Simulation summary

r2SCAN ΔSCF on r2SCAN+rVV10 geometries run on hydroxylated wurtzite ZnO(0001) (5.6 bridging OH/nm²), C atom (in C6H16NSi; bonded to 3 H and C; one of 4 alike) of reacted SiH3(NiPr2) (split into C6H16NSi (on O) and H (on Zn)), adsorbate coverage of 0.92 per nm² (remark: not checked against measurements; the slab has an unscreened polarization field; other products may be lower) finished: C 1s CLS vs. the C site with 3 H and one C as bonded neighbors in gas-phase SiH3(NiPr2) = -1.86 eV, C 1s chemical shift in the initial-state approximation, referenced to carbon bonded to 3 H and one C in the free SiH3(NiPr2) molecule = -0.93 eV, C 1s final-state shift vs. C with 3 H and one C as nearest neighbors in SiH3(NiPr2) vapor = -0.93 eV
r2SCAN ΔSCF on r2SCAN+rVV10 geometries run on bare m-ZrO2(-111) surface, C atom (bonded to 3 H and Al; one of 2 alike) of intact adsorbed AlMe2(OiPr), adsorbate coverage of 0.75 per nm² (remark: not checked against measurements) finished: C 1s core-level shift with respect to C bound to 3 H and Al in gaseous dimethylaluminum isopropoxide = -1.01 eV, initial-state part of the C 1s shift (relative to C bonded to 3 H and Al in gaseous AlMe2(OiPr)) = 0.30 eV, final-state (screening) component of the C 1s core-level shift relative to C bonded to 3 H and one Al neighbour in gaseous dimethylaluminium isopropoxide = -1.31 eV
HSE06 ΔSCF on r2SCAN+rVV10 geometries run on hydroxylated (001) surface of anatase TiO2 with 4.7 terminal OH groups per nm², C atom (in C4H9O; bonded to 3 H and C; one of 3 alike) of the adsorbed product of the step OH* + tBuOH → OtBu* + H2O, adsorbate coverage of 0.78 per nm² (remark: not checked against measurements; the real surface's full reconstruction is left out; the product may have lower forms) finished: core-level C 1s binding-energy shift (relative to C bonded to 3 H and C in gaseous tBuOH) = -0.63 eV
r2SCAN ΔSCF on HSE06 geometries run on SiO2 film on (11-20)-oriented 4H-SiC, C atom (bonded to 3 Si at 1.79 to 1.80 Å; 2.1 Å from the defect's centre; 3.6 Å into the 4H-SiC from the interface) at a Si vacancy (charge -2; spin moment 2 μB; 5.3 Å into the 4H-SiC from the interface) in a stack (remark: atoms' shifts narrowly missed their lab check; one small model of the interface; the mean of any spin-split line) finished: defect-induced shift in the C 1s binding energy of the same atom = -2.65 eV